Calculated properties

1. Rb3TcH6 (No. 225): r2SCAN B0 24 GPa
2. Hf3CoBi (No. 11): PET-OMat-S (machine-learned potential) B0 74 GPa